Task: estimate the r²SCAN-D4//ωB97X-D3(BJ) result for gaseous TiBr (name: titanium monobromide).
Answer: ionisation energy (vertical) 7.20 eV

Q: What does transition-state theory on rev-vdW-DF2//r²SCAN+rVV10 give for the ligand transfer F* + SOCl2 → Cl* + SOFCl, which hands Cl to a top Hf atom (originally bonded to 5 F and 3 O) on fluorinated m-HfO₂(1̄11) with 18.3 F/nm² (surface unit cell of 1.31 nm²) (remark: r2SCAN+rVV10 missed its lab check on barriers; a higher saddle may lie on the way; other bonds change too; the barrier may be largely the molecule's release from another site; the products lie above the transition state; the starting site has a lower form; the surface is metastable, as it has a lower form)?
A: The log10 of the reaction rate per free site (s⁻¹) from the gas at 1 Torr and 150 °C is -2.9, the log10 of the reaction rate per free site (s⁻¹) from the gas at 1 Torr and 250 °C is -2.2, the log10 of the reaction rate per free site (s⁻¹) from the gas at 1 Torr and 350 °C is -1.7, the log10(k/s⁻¹) from the adsorbed state at 150 °C is 4.6, the log10(k/s⁻¹) from the adsorbed state at 250 °C is 6.2 and the log10(k/s⁻¹) from the adsorbed state at 350 °C is 7.3.